First-principles data

monoclinic Zr₂NiSi (space group P2₁/m) / vdW-DF-C09 / average DOS within approximately ±0.2 eV of the Fermi level 0.986 states/eV per atom
HfWZr2C4 (space group Pmmm), on the lattice of HfWTi2C4 / r2SCAN / average DOS within approximately ±0.2 eV of the Fermi level 0.280 states/eV per atom
hexagonal ZrNbAl (space group P6₃/mmc) / SCAN / average DOS within approximately ±0.2 eV of the Fermi level 0.418 states/eV per atom
orthorhombic ScIrGa₂ (space group Cmcm), -3% uniaxial strain parallel to [010] / vdW-DF2 (remark: doubtful: it relaxed to a cell whose proportions differ from the given one's by over 8%) / average DOS within approximately ±0.2 eV of the Fermi level 0.605 states/eV per atom / elastic strain energy 4.007 meV atom⁻¹ / uniaxial stress σ (positive in tension) -2.152 GPa
Au2SnSb (space group R-3m) / LDA / average DOS within approximately ±0.2 eV of the Fermi level 0.419 states/eV per atom / average electron speed at the Fermi level 10.08 10⁵ m/s
hexagonal Ta₄SbC₂As (space group P6̄m2) / LDA / average DOS within approximately ±0.2 eV of the Fermi level 0.382 states/eV per atom
hexagonal TaRuAl (space group P6̄2m) / WC / average DOS within approximately ±0.2 eV of the Fermi level 0.514 states/eV per atom
TiPTe (space group Immm), on the lattice of TiPSe / PBEsol / average DOS within approximately ±0.2 eV of the Fermi level 0.099 states/eV per atom
tetragonal Mn₂C (space group I4/mcm), keeping the Mn₂B lattice / HSE06 / average DOS within approximately ±0.2 eV of the Fermi level 0.230 states/eV per atom / spin polarization ratio near the Fermi energy 7.09 % / maximum spin magnetic moment on a single atom 2.941 μ_B
NiTaP2 (space group P63/mmc) / r2SCAN / average DOS within approximately ±0.2 eV of the Fermi level 0.394 states/eV per atom
rhombohedral TiMoS₄ (space group R3m), -0.8% uniaxial strain parallel to [11̄00] / LDA / average DOS within approximately ±0.2 eV of the Fermi level 0.289 states/eV per atom / elastic strain energy 0.580 meV atom⁻¹ / uniaxial stress σ (positive in tension) -1.504 GPa
cubic ScHfRuPt (space group F4̄3m), keeping the ScHfRuCo lattice / HSE06 / average DOS within approximately ±0.2 eV of the Fermi level 0.548 states/eV per atom / average electron speed at the Fermi level 5.456 10⁵ m/s